{"compound": "IrAl4", "space_group": "Cmmm", "method": "r²SCAN", "density [g/cm³]": 6.10, "energy above competing phases [meV/atom]": 72, "cohesive energy [eV/atom]": 4.83, "states at Fermi level [per eV per atom]": 0.23}